First-principles data

first-formed intermediate in the aqueous reaction of H3PO4 with the Sc2O3 model cluster ScF2(H2O)-OSc(OH)2(H2O) that cleaves the scandium–oxygen bond, 3 further explicit waters, etchant at 1 mol/L, a path on which the metal first binds the new group; at this point: with the bond whole and a new group other than water on the metal
functional: ωB97M-V/SMD//B3LYP-D4
Sc-O Wiberg bond order (bond to the leaving group): 0.46
intrinsic atomic orbital charge on the central Sc: 1.39 e
intrinsic atomic orbital charge on the leaving O: -0.81 e